First-principles data

Q: What does r2SCAN+rVV10 give for a (001)-oriented Pd2CsSi2 surface in I4/mmm?
A: The γ_surf is 0.44 J/m².

Task: estimate the r2SCAN result for a (100)-oriented Al12Mo surface in Im-3.
Answer: γ_surf 1.26 J/m²

Q: What does r2SCAN+rVV10 give for a (103)-oriented PdCa2H4 surface in I4/mmm?
A: The γ_surf is 0.75 J/m².

Task: estimate the r2SCAN+rVV10 result for a (0001)-oriented Cu2CsSi surface in P63/mmc.
Answer: γ_surf 0.44 J/m²

Task: estimate the r2SCAN+rVV10 result for a (10-11)-oriented SnKP surface in P63mc (remark: may be polar).
Answer: γ_surf 0.68 J/m²

Task: estimate the r2SCAN+rVV10 result for a (010)-oriented CdNi2La2 surface in Cmmm (non-spin-polarized).
Answer: γ_surf 1.01 J/m²

Task: estimate the r2SCAN result for a (213)-oriented AuPdDySi2 surface in I-4m2.
Answer: γ_surf 1.43 J/m²

Q: What does r2SCAN give for a (100)-oriented B2 AlOs surface?
A: The γ_surf is 2.92 J/m².

Task: estimate the r2SCAN+rVV10 result for a (100)-oriented B2 ThTe surface.
Answer: γ_surf 1.25 J/m²

Task: estimate the r2SCAN+rVV10 result for a (101)-oriented Yb4Sb2O surface in I4/mmm.
Answer: γ_surf 1.27 J/m²

Q: What does r2SCAN give for a (112)-oriented Au2Pd2Mg3 surface in I4/mmm?
A: The γ_surf is 1.06 J/m².

Task: estimate the r2SCAN+rVV10 result for the (112) surface of Cu3VO4 in I-42m.
Answer: γ_surf 0.63 J/m²

Task: estimate the r2SCAN result for a (40-1)-oriented Zr2Hf surface in C2/m.
Answer: γ_surf 1.94 J/m²

Task: estimate the PBE result for a (10-10)-oriented hcp Re surface in P63/mmc.
Answer: γ_surf 2.93 J/m²

Q: What does r2SCAN give for the (11-20) surface of Al3BPN3 in P3m1?
A: The γ_surf is 1.98 J/m².

Task: estimate the r2SCAN+rVV10 result for a (001)-oriented PdZrGe surface in Pnma.
Answer: γ_surf 2.19 J/m²